Calculated properties

| compound | space group | case | functional | remark | mean electronic relative permittivity | long-wavelength refractive index (mean over directions) |
|---|---|---|---|---|---|---|
| B2AsP | P-4m2 | 3 + 3 superlattice | DFT (PBEsol) | doubtful | 9.606 | 3.099 |